First-principles data

With r2SCAN on HSE06 geometries, we obtain for the vacancy-S pair (V(C)–S(C)) in 4H-SiC in P63mc, hexagonal (4H polytype, charge +1, spin 1/2, on the hexagonal site of C and the quasi-cubic site of C, about Cs symmetry, nucleus: Si with 3 C at 1.88 to 1.91 Å, with the most spin, mean of 2 alike) (remark: the isotropic part lacks core polarization) an isotropic ²⁹Si hyperfine coupling a of -239 MHz and an axial ²⁹Si hyperfine coupling b (A∥ = a + 2b) of -28.8 MHz.

With PBEsol on HSE06 geometries, we obtain for the Se-Au pair (Se(Si)–Au(Si)) in diamond cubic Si (charge 0, spin 1/2, about Cs symmetry, nucleus: Si with 4 Si at 2.32 to 2.36 Å, 3.84 Å from the atom with the most spin, mean of 2 alike) (remark: not a gapped ground state in this method; sensitive to the k-mesh; the isotropic part lacks core polarization) an isotropic ²⁹Si hyperfine coupling a of -18.2 MHz and an axial ²⁹Si hyperfine coupling b (A∥ = a + 2b) of -2.11 MHz.

Calculations on the Hf-C pair (Hf(Si)–C(Si)) in alpha-quartz SiO2 (charge +1, spin 1/2, about C1 symmetry, nucleus: Si with 4 O at 1.60 to 1.62 Å, 3.38 Å from the atom with the most spin) with r2SCAN on HSE06 geometries (remark: the isotropic part lacks core polarization) yield an isotropic ²⁹Si hyperfine coupling a of 1.74 MHz and an axial ²⁹Si hyperfine coupling b (A∥ = a + 2b) of -0.57 MHz.

Calculations on a substitutional Hg impurity at the Si site (Hg(Si)) in zinc-blende SiGe in F-43m, cubic (an ordered alloy, charge 0, spin 1, about C3v symmetry, nucleus: Si with 4 Ge at 2.39 to 2.41 Å, 2.39 Å from the atom with the most spin, mean of 6 alike) with HSE06 (remark: the ground state is unsure; the isotropic part lacks core polarization) yield an isotropic ²⁹Si hyperfine coupling a of -1.28 MHz and an axial ²⁹Si hyperfine coupling b (A∥ = a + 2b) of -2.04 MHz.

Calculations on the Hf-C pair (Hf(Si)–C(Si)) in beta-Si3N4 (charge -3, spin 1/2, about C1 symmetry, nucleus: Si with 4 N at 1.69 to 1.75 Å, 4.06 Å from the atom with the most spin) with PBEsol on HSE06 geometries (remark: the isotropic part lacks core polarization) yield an isotropic ²⁹Si hyperfine coupling a of -25.3 MHz and an axial ²⁹Si hyperfine coupling b (A∥ = a + 2b) of -1.38 MHz.

Calculations on the Si-F pair (Si(Ge)–F(O)) in α-quartz GeO2 (charge 0, spin 1/2, about C1 symmetry, nucleus: Si with 1 F at 1.60 Å and 3 O at 1.60 to 1.62 Å, part of the defect, 3.58 Å from the atom with the most spin) with PBEsol on HSE06 geometries (remark: this charge is never the stable one; the isotropic part lacks core polarization) yield an isotropic ²⁹Si hyperfine coupling a of -6.39 MHz and an axial ²⁹Si hyperfine coupling b (A∥ = a + 2b) of -0.37 MHz.

With DD-PBE0 on HSE06 geometries, we obtain for the P-P pair (P(Si)–P(Si)) in sinoite (Si2N2O) (charge +1, spin 1/2, about C1 symmetry, nucleus: Si with 1 O at 1.61 Å and 3 N at 1.71 to 1.75 Å, 3.01 Å from the atom with the most spin) (remark: this charge is never the stable one; the isotropic part lacks core polarization) an isotropic ²⁹Si hyperfine coupling a of -16.1 MHz and an axial ²⁹Si hyperfine coupling b (A∥ = a + 2b) of -1.63 MHz.

With PBEsol on HSE06 geometries, we obtain for the N-Si pair (N(i)–Si(Hf)) in m-HfO2 (charge +2, spin 1/2, about C1 symmetry, nucleus: Si with 4 O at 1.64 to 1.85 Å and 1 N at 1.78 Å, part of the defect, 1.78 Å from the atom with the most spin) (remark: the isotropic part lacks core polarization) an isotropic ²⁹Si hyperfine coupling a of 17.9 MHz and an axial ²⁹Si hyperfine coupling b (A∥ = a + 2b) of -0.83 MHz.